DFT results

compound	space group	case	method	remark	result
Si(100)-(2×1), with one F on each dimer atom	-	etch step (*Si)SiF3 + Br2(g) → *SiBr + SiBrF3(g) (Br2 breaking the last Si-Si back bond; once the site has reacted with 2 F2), 1.18 nm² cell	r²SCAN+rVV10	-	zero-point energy correction to the adsorption energy prior to reaction 0.01 eV
amorphous phase of Ir35Ta65	-	from a melt-quench simulation	r²SCAN on PBEsol geometries	not fully relaxed; a learned potential made the glass	N(EF) 0.70 states/(eV atom)
the reaction Mo(CH2CHCH2)4* → Mo(CH2CHCH2)3* + CH2CHCH2* on Mo(110) precovered with 11.4 H per nm²	-	1.75 nm² cell	rev-vdW-DF2	this method missed its lab check on clean surfaces' barriers; any barrier to entering the layer is left out	ETS − E(gas-phase reactant) -0.42 eV
the gas-phase insertion HfI4 + SiHCl → Hf(SiHClI)I3	-	-	ωB97X-D3(BJ)	-	length of the reacting Hf–I bond in the first reactant 2.64 Å; BO_Mayer(Hf–I) of the reacting bond in reactant 1 1.26; Hirshfeld charge of Hf in the first reactant 0.39 e
boron nitride (BN)	F-43m, No. 216	C(B)-H(i) associate, charge -2, C1 but nearly Cs symmetry, local vibrational mode: the highest of 3, mainly a stretch of C-H	r²SCAN	the neighbours' giving way would lower it by roughly 1%	ν_anh(0→1) of the uncoupled mode 3362 1/cm; anharmonic v = 0 → 2 transition wavenumber 6561 1/cm; anharmonic fundamental wavenumber with deuterium substituted for hydrogen 2494 1/cm; anharmonic isotopic frequency ratio ν_H/νD 1.348; (ν_anh − ν_harm)/ν_harm -4.4 %
alpha-quartz silicon(IV) oxide	-	Al(Si)-Hf(Si) associate, charge 0, C1 symmetry, atom: the defect's Al, with 4 O as neighbours	r²SCAN	-	ωE (stiffest axis, all other atoms clamped) 617 1/cm; Einstein wavenumber along the intermediate principal axis (all other atoms fixed) 530 1/cm; Einstein wavenumber along the softest principal axis (all other atoms fixed) 391 1/cm
amorphous oxide with a metal composition of In:Ga:Zn = 2:1:2	-	Zn atom (bonded to 4 O; 3.26 Å from the defect) at interstitial H (charge -1; as H on metal; nearest metals In at 1.8 Å, In at 2.0 Å, Zn at 2.4 Å, Zn at 2.7 Å and In at 3.2 Å)	r²SCAN	not checked against measurements; a learned potential made the glass; usually not the lowest form at this charge; without the cell's charged background, about 0.2 eV higher per unit of positive charge; with the core hole its sign may differ	ΔEB(Zn 1s, initial state) with respect to the pristine-film Zn average -0.20 eV; initial-state chemical shift of the Zn 1s XPS binding energy from the same atom's defect-free value 0.12 eV
initially clean Rh(111) after adsorption of 8.0 O atoms per nm²	-	reaction O(g) → O(surface), 0.75 nm² supercell	rev-vdW-DF2//r²SCAN+rVV10	r2SCAN+rVV10 missed its lab check; r2SCAN+rVV10's magnetism here may be an artefact	avg. reaction energy, zero to current coverage -4.98 eV
loss of SiH3 from adsorbed Si3H8, giving SiH3SiH2* and SiH3*, on Si-terminated CoSi2(111) already carrying 1.8 PF3 per nm²	-	supercell area of 1.12 nm²	RPBE//rev-vdW-DF2	-	ETS − E(gas-phase reactant) 1.45 eV; transition-state energy relative to that on the clean surface, both referenced to the gas phase 0.19 eV
a-Al2O3/a-InGaZn4O7 stack	-	O atom (bonded to 1 Ga at 1.84 Å, 2 Zn at 1.95 to 2.05 Å and 1 In at 2.21 Å; 3.0 Å from the defect's centre; 4.1 Å into the amorphous InGaZn4O7 from the interface) at C on O's site with added H (charge 0; spin moment 1 μB; 1.4 Å into the amorphous InGaZn4O7 from the interface) in a stack	PBEsol ΔSCF on HSE06 geometries	atoms' shifts narrowly missed their lab check; one small model of the interface; includes a wider rearrangement of the stack; atoms move off their sites	initial-state term of ΔEB(O 1s) relative to the same atom in the defect-free model 0.75 eV; final-state contribution to the O 1s core-level shift relative to the same atom without the defect -0.12 eV
gas-phase protolysis MoH2(EtCp)2 + HCl → MoH(EtCp)2Cl + H2	-	-	ωB97X-D3(BJ)	-	S(TS) − S(separated reactants) at 298 K and 1 bar on the singlet spin surface -140.7 J/(mol K); vibrational zero-point component of Δ‡H on the singlet PES referenced to the separated reactants 3.2 kJ/mol
4H-carborundum	P63mc, No. 186	As(Si)-Cl(C) associate, hk pair with h on the Si sublattice and k on the C sublattice, net magnetic moment 1 μB when the charge is +3 and 0 μB when it is +2	HISS	the pair isn't bound at some charges; this method missed its lab check	charge-state transition level (+2/+3) referenced to the VBM 1.19 eV; charge-state transition level (+2/+3) under the CBM 2.49 eV